Task: estimate the PBEsol ΔSCF on HSE06 geometries result for a Si atom (bonded to 3 O at 1.63 to 1.64 Å and 1 Si at 2.56 Å; 1.4 Å from the defect's centre; 4.1 Å into the amorphous SiO2 from the interface at the C face (000-1) of 4H-SiC) at an O vacancy (charge 0; 5.4 Å into the amorphous SiO2 from the interface at the C face (000-1) of 4H-SiC) in a stack of nitrided 4H-SiC/SiO₂ stack with (0001) and (000-1) interfaces (remark: atoms' shifts narrowly missed their lab check; one small model of the interface; the frozen core made Si's shifts 12% too large in test molecules; includes this model's interface dipole).
Answer: core-level Si 2p binding-energy shift (relative to the mean line inside the 4H-SiC without the defect) 1.87 eV, initial-state part of the Si 2p shift (relative to the mean line inside the 4H-SiC without the defect) 0.95 eV and final-state (screening) part of the Si 2p shift (relative to the mean line inside the 4H-SiC without the defect) 0.92 eV